| Compound | Symmetry | Case | Method | Remark | Electron effective mass m* [m_0] |
|---|---|---|---|---|---|
| Hf2Zr3S10 | C2/m | sheet, 1 layer | r²SCAN | doubtful: differences from other cells or methods may come from unequal k-meshes, smearings or other settings | 0.54 |
| Mg3ZnSi4N8 | P1, No. 1 | - | r²SCAN | - | 0.36 |
| HfGeZrTiO8 | P2, No. 3 | - | PBE | doubtful | 1.27 |
| Bi2Br3I3 | Cm | sheet, 2 layers | PBE | - | 0.45 |
| ScBiSb2Te6 | Cm, No. 8 | 2D sheet, 2 layers | LDA | doubtful | 0.18 |
| Cs4PbCl6 | R-3c | - | PBE | - | 1.21 |
| Ti2CO2 | I-4m2, No. 119 | 2D sheet, 1 layer | optB88-vdW | - | 0.48 |
| Mg2SiGeO6 | Cm | - | PBEsol | - | 0.40 |
| Li2ZrSiO5 | P4/nmm | - | revTPSS | - | 1.06 |
| KZnF3 fluoroperovskite | - | - | vdW-DF-C09 | - | 0.44 |
| Cs2LiSbI4Br2 | Pm | - | PBE | - | 0.20 |
| ZrHf3O8 | C222, No. 21 | - | LDA+U | - | 0.60 |
| Al4Ga2Se3S3 | - | 2D sheet | RPBE | doubtful | 0.54 |
| Zr3SnC4 | P-43m | - | GLLB-SC | - | 0.30 |
| 1T-HfS2 | P-3m1, No. 164 | 2D sheet, 4 layers | optB88-vdW | - | 0.47 |
| alpha-GeSe | - | 2D sheet, 2 layers | LDA | - | 0.17 |
| Mg2CdZn3O6 | P31m, No. 157 | - | PBEsol | - | 0.21 |
| Sn2PtSSe5 | Cm | sheet, 1 layer | r²SCAN | doubtful | 0.66 |
| CaCdC2O6 | R-3, No. 148 | - | PBE+D3 | - | 0.85 |
| InGaSeTe | Cm | sheet, 2 layers | PBE+D3(BJ) | - | 0.17 |
| Rb4AlGa3O8 | P-4m2, No. 115 | - | PBE | - | 0.35 |
| GaScAl2O6 | R3 | - | PBEsol | - | 0.46 |
| MgHgZnTe3 | P3m1, No. 156 | - | PBE+D3(BJ) | - | 0.06 |
| Cd10SeSTe8 | Pm, No. 6 | - | PBEsol | - | 0.05 |
| InGaAlAs3 | Imm2, No. 44 | - | PBEsol+D3 | - | 0.04 |
| Li4SSe | R-3m, No. 166 | - | revTPSS | - | 0.38 |
| Ca2MgP2O8 | R-3m, No. 166 | - | PBEsol | - | 0.46 |
| In3Ga3Se4Te2 | Cm, No. 8 | 2D sheet, 1 layer | revPBE+D3(BJ) | - | 0.18 |
| LaScTaNbO8 | Cm, No. 8 | - | PBEsol | - | 1.69 |
| Pb2HfTiO6 | I4/m, No. 87 | - | PBE | doubtful | 0.92 |
| HfZrSn2S8 | C222, No. 21 | - | r²SCAN | - | 0.60 |
| BaSnHfZrO6 | Fmm2, No. 42 | - | PBEsol | - | 0.79 |